Compound, Symmetry, Case, Method, Remark, Enthalpy of formation [eV per atom]
ReCu2Cl6, R-3, -, rSCAN, not the ground state; doubtful: it includes the strain energy of another functional's geometry, -0.73
TaSnTiS6, P3m1, -, r²SCAN+D3(BJ), -, -1.10
Al6Se7, P21/m, -, PET-MAD-S 1.6 (machine-learned potential), -, -0.74
Cd3Mg3S5Se, P3m1, -, SevenNet-l3i5 (machine-learned potential), -, -1.00
Al3As2Sb, P3m1, -, LDA, -, -0.33
Ir5Ce, P6/mmm, -, r²SCAN+SOC, -, -0.39
Zn6S3Te2Se, P31m, -, PBE, -, -0.62
Zr3HfN4, P-3m1, P-3m1 atomic arrangement with 12% mixed pairs, PW91, doubtful: it includes the strain energy of another functional's geometry, -1.75
MoTa2C3, P-3m1, -, RPBE, doubtful: it includes the strain energy of another functional's geometry, -0.40
NiPd, Pmmn, ferromagnetic, revPBE, doubtful: it includes the strain energy of another functional's geometry, 0.04
MgCdZnO3, P3m1, -, PBE+D3(BJ), doubtful: it includes the strain energy of another functional's geometry, -1.70
Ga2Ni21B6, Fm-3m, -, PBE, -, -0.30